{"formula": "ZrSiO4", "sg": "I41/amd", "case": "vacancy of O next to a vacancy of Zr, in its lowest form at each charge", "xc": "hybrid DFT (HSE06)", "remark": "not checked against measurements", "change in formation energy at a hydrostatic volume change of -1.5% (charge 0) [meV]": 105, "change in formation energy at a hydrostatic volume change of +1.5% (charge 0) [meV]": -162, "change in formation energy at -2% biaxial strain in the (001) plane (charge 0) [meV]": -65, "change in formation energy at +2% biaxial strain in the (001) plane (charge 0) [meV]": -236, "change in formation energy at -1% strain under uniaxial stress along [100] in the most favourable orientation (charge 0) [meV]": -106, "change in formation energy at +1% strain under uniaxial stress along [100] in the most favourable orientation (charge 0) [meV]": -153}
{"formula": "wurtzite AlN", "sg": "P63mc", "case": "vacancy of Al, charge 0, spin 3/2, about C3v symmetry, nucleus: N with 4 Al at 1.88 to 1.90 Å, 2.94 Å from the atom with the most spin, mean of 6 alike", "xc": "DD-PBE0 on HSE06 geometries", "isotropic ¹⁴N hyperfine coupling a [MHz]": 0.84, "axial ¹⁴N hyperfine coupling b (A∥ = a + 2b) [MHz]": 0.61, "quadrupole coupling eQVzz/h of ¹⁴N [MHz]": 0.06, "net spin on the atom (in its Voronoi cell) [electrons]": 0.030}